Q: What does PBEsol give for zinc-blende GaN [F4̄3m]?
A: The direction-averaged lattice contribution to the thermal conductivity at 300 K with every element isotopically pure is 293.9 W/m·K.

Q: What does PBEsol give for zinc-blende ZnS [F-43m]?
A: The direction-averaged lattice contribution to the thermal conductivity at 300 K with every element isotopically pure is 47.96 W/m·K.

Task: estimate the PBEsol result for PbGe [Imm2] (remark: doubtful; metallic, and in good metals electrons carry most of the heat; the lattice part leaves out scattering by electrons, so may be too high).
Answer: direction-averaged lattice contribution to the thermal conductivity at 300 K with every element isotopically pure 3.755 W/m·K

Q: What does PBEsol give for Zn₄SO₃ [P4̄3m]?
A: The direction-averaged lattice contribution to the thermal conductivity at 300 K with every element isotopically pure is 20.41 W/m·K.

Q: What does r2SCAN give for ordered In₀.₇₅Ga₀.₂₅P [P4̄3m] (remark: doubtful)?
A: The direction-averaged lattice contribution to the thermal conductivity at 300 K with every element isotopically pure is 54.19 W/m·K.